Simulation summary

orthorhombic magnesium fluoride (Imma) (initial structure: C2/m) was studied in AM05 (remark: doubtful: it includes the strain energy of another functional's geometry), where its energy per atom referenced to the Imma structure equals -0.07 meV per atom.

rhombohedral perovskite LAO was studied in DFT-PBEsol, where its energy per atom referenced to the Imma structure equals 0.02 meV per atom.